Computed values

| compound | symmetry | case | functional | remark | result |
|---|---|---|---|---|---|
| Si (silicon) | - | carbon on a lattice site neighboring gold on a lattice site (CSi–AuSi), net spin 1 μB at charge 0 and 2 μB at charge -1 | HISS | the spin is unsure; from an extrapolated curve; such barriers missed their lab check, and real ones can be far lower | classical capture barrier from the configuration-coordinate curves (hole capture at charge -1) 0.79 eV |
| Ge (germanium) | - | rhenium on a lattice site (ReGe), net spin 1 μB at charge 0 and 0 μB at charge -1 | HISS | such barriers missed their lab check, and real ones can be far lower | classical capture barrier from the configuration-coordinate curves (electron capture at charge 0) 1.94 eV; Marcus capture barrier (electron capture at charge 0) 2.18 eV; classical capture barrier from the configuration-coordinate curves (hole capture at charge -1) 0.39 eV; Marcus capture barrier (hole capture at charge -1) 0.34 eV |
| 4H-SiC | P63mc | vacancy of C next to a vacancy of Si, on the quasi-cubic site of C and the quasi-cubic site of Si, net spin 1 μB at charge -1 and 0 μB at charge -2, in a metastable form at charge -2 | HISS | such barriers missed their lab check, and real ones can be far lower | classical capture barrier from the configuration-coordinate curves (electron capture at charge -1) 0.15 eV; Marcus capture barrier (electron capture at charge -1) 0.15 eV |
| β-silicon nitride | - | gold at the silicon position (AuSi), net spin 1 μB at charge 0 and 0 μB at charge -1 | HSE06 | the spin is unsure; from an extrapolated curve; such barriers missed their lab check, and real ones can be far lower | classical capture barrier from the configuration-coordinate curves (hole capture at charge -1) 0.22 eV |
| monoclinic hafnium oxide | No. 14 | boron at the hafnium position (BHf), net spin 2 μB at charge +1 and 1 μB at charge 0 | DD-r²SCAN | it has rearranged away from the named sites; the same atoms are lower as another defect; the host also self-traps holes; from an extrapolated curve; such barriers missed their lab check, and real ones can be far lower | classical capture barrier from the configuration-coordinate curves (hole capture at charge 0) 0.02 eV; Marcus capture barrier (hole capture at charge 0) 0.03 eV |
| low quartz (silica) | - | interstitial lithium atom (Li_i), net spin 1 μB at charge 0 and 0 μB at charge -1 | DD-r²SCAN | one charge is never the lowest (negative U); one vibration describes it poorly; such barriers missed their lab check, and real ones can be far lower | classical capture barrier from the configuration-coordinate curves (electron capture at charge 0) 0.05 eV; Marcus capture barrier (electron capture at charge 0) 0.00 eV |
| hexagonal La2O3 | P-3m1 | Zr on La's site, net spin 1 μB at charge 0 and 0 μB at charge -1 | DD-r²SCAN | such barriers missed their lab check, and real ones can be far lower | classical capture barrier from the configuration-coordinate curves (electron capture at charge 0) 0.00 eV; Marcus capture barrier (electron capture at charge 0) 0.00 eV |
| bixbyite indium oxide | - | beryllium at the indium position (BeIn), on the In site with 6 O neighbours at a mean 2.19 Å, net spin 2 μB at charge +1 and 1 μB at charge 0 | DD-r²SCAN | the same atoms are lower as another defect; from an extrapolated curve; such barriers missed their lab check, and real ones can be far lower | classical capture barrier from the configuration-coordinate curves (electron capture at charge +1) 0.15 eV |
| α-alumina | No. 167 | antimony at the aluminum position (SbAl), net spin 1 μB at charge -3 and 0 μB at charge -4, in a metastable form at charge -4 | HSE06 | one charge is never the lowest (negative U); an unsure charge correction; such barriers missed their lab check, and real ones can be far lower | classical capture barrier from the configuration-coordinate curves (electron capture at charge -3) 0.30 eV; Marcus capture barrier (electron capture at charge -3) 0.29 eV |
| m-zirconia | - | ruthenium at the zirconium position (RuZr), net spin 1 μB at charge -3 and 0 μB at charge -4, in a metastable form at charge -4 | r2SCAN | one charge is never the lowest (negative U); it has rearranged away from the named sites; such barriers missed their lab check, and real ones can be far lower | classical capture barrier from the configuration-coordinate curves (electron capture at charge -3) 0.23 eV; Marcus capture barrier (electron capture at charge -3) 0.21 eV |
| beta-Ga2O3 | C2/m | N on O's site, on the O site with 3 Ga neighbours at a mean 1.91 Å, net spin 1 μB at charge +2 and 0 μB at charge +1, in a metastable form at charge +1 | HISS | such barriers missed their lab check, and real ones can be far lower | classical capture barrier from the configuration-coordinate curves (electron capture at charge +2) 0.17 eV; Marcus capture barrier (electron capture at charge +2) 0.05 eV |
| InP (indium phosphide) | - | gallium at the phosphorus position (GaP), net spin 1 μB at charge -1 and 0 μB at charge -2 | HSE06 | from an extrapolated curve; such barriers missed their lab check, and real ones can be far lower | classical capture barrier from the configuration-coordinate curves (hole capture at charge -2) 1.04 eV |
| MgO (magnesium oxide) | - | sulfur at the oxygen position (SO), net spin 1 μB at charge +1 and 0 μB at charge 0 | HSE06 | the carrier changes its orbital on the way; from an extrapolated curve; such barriers missed their lab check, and real ones can be far lower | classical capture barrier from the configuration-coordinate curves (hole capture at charge 0) 0.02 eV |
| InGaZnO4 | P2/m | Sn on Ga's site next to a vacancy of O, with its cations ordered, on the O site with 1 Ga + 3 In neighbours at a mean 2.15 Å, net spin 0 μB at charge +3 and 1 μB at charge +2, in a metastable form at charge +2 | HISS | one charge is never the lowest (negative U); the pair isn't bound at some charges; from an extrapolated curve; such barriers missed their lab check, and real ones can be far lower | classical capture barrier from the configuration-coordinate curves (electron capture at charge +3) 0.04 eV; Marcus capture barrier (electron capture at charge +3) 0.01 eV; Marcus capture barrier (hole capture at charge +2) 0.09 eV |
| zinc-blende SiGe | - | nickel at the silicon position (NiSi), an ordered alloy, net spin 1 μB at charge +1 and 2 μB at charge 0 | r2SCAN | the same atoms are lower as another defect; the spin is unsure; the carrier changes its orbital on the way; from an extrapolated curve; such barriers missed their lab check, and real ones can be far lower | classical capture barrier from the configuration-coordinate curves (hole capture at charge 0) 0.01 eV |
| wurtzite GaN | P63mc | Mn on Ga's site, net spin 3 μB at charge +1 and 4 μB at charge 0 | HSE06 | from an extrapolated curve; such barriers missed their lab check, and real ones can be far lower | classical capture barrier from the configuration-coordinate curves (electron capture at charge +1) 0.99 eV; classical capture barrier from the configuration-coordinate curves (hole capture at charge 0) 0.04 eV |